formula	space group	system	theory	remark	ionisation energy [eV]	expt.
K2Pb2AsSb	P3m1	(11-20) surface, 6.6 Å film	LDA	-	3.67	-
orthorhombic CuInS$_2$ (copper indium sulfide)	Pna2$_1$	(010) face, 15.5 Å slab	LDA	-	5.35	CuInS2 (I-42d): ionisation energy 5.05 eV
LuO2	C2/m	(010) surface, 5.3 Å film	optB88-vdW	-	4.06	-
monoclinic Cs$_3$IrF$_6$	C2/m	(010) face, 9.6 Å slab	HSE06	-	4.75	-
tetragonal K$_4$InBr$_5$	I4/m	(001) face, 13.1 Å slab	PBEsol	-	4.85	-
orthorhombic Ag$_2$GeSSe$_2$	Cmc2$_1$	(010) face, 10.7 Å slab	r2SCAN+rVV10	-	5.65	-
trigonal Ba$_2$Zn$_2$O$_2$SeTe	P3m1	(11$\bar{2}$0) face, 6.3 Å slab	r2SCAN	-	4.52	-
Sc2Zr2O7	C2/m	(010) surface, 13.3 Å film	r2SCAN	-	6.98	-
monoclinic EuTiO$_3$Cl	C2/m	(110) face, 10.7 Å slab	r2SCAN	-	6.75	-
spinel manganese dioxide	-	(001) face, 6.0 Å slab	HSE06	not the ground state	7.35	-
orthorhombic MgCdHg$_3$Te$_5$	Imm2	(010) face, 6.9 Å slab	PBEsol	-	4.97	-
CsTlO2	R-3m	(11-20) surface, 3.5 Å film	r2SCAN	-	4.31	-
monoclinic Ga$_5$NPAs$_3$	Cm	(010) face, 3.8 Å slab	WC	-	5.51	-
hexagonal Ba$_3$RuN$_3$	P6$_3$/m	(0001) face, 10.9 Å slab	HISS	-	2.26	-
SrCoAsO6	P312	(11-20) surface, 4.9 Å film	r2SCAN	-	7.39	-
tetragonal CsIF	I4/mmm	(101) face, 8.5 Å slab	HISS	-	5.46	-
trigonal GaAl$_2$BP$_4$	P3m1	(11$\bar{2}$0) face, 9.2 Å slab	r2SCAN	-	5.31	-
Sb2SSeTe	-	free-standing 2D crystal	SCAN+rVV10	doubtful	5.70	-
tetragonal Mg$_2$SeTe	P4/mmm	(110) face, 8.6 Å slab	HSEsol	-	5.75	-
rhombohedral Te$_2$As$_2$S	R$\bar{3}$m	freestanding sheet, 1 monolayer	MS-PBEl	-	4.84	-
monoclinic BeP$_2$ (beryllium diphosphide)	C2/c	(001) face, 7.5 Å slab	PBEsol	-	4.36	-
monoclinic InTeS	P2$_1$/c	(001) face, 13.2 Å slab	PBEsol+D3(BJ)	-	5.34	-
cubic ZnPo (zinc polonide)	F$\bar{4}$3m	(110) face, 6.7 Å slab	HSE06	-	5.22	-
Ga2Al2NP3	R3m	(11-20) surface, 5.5 Å film	r2SCAN+D3(BJ)	-	5.59	-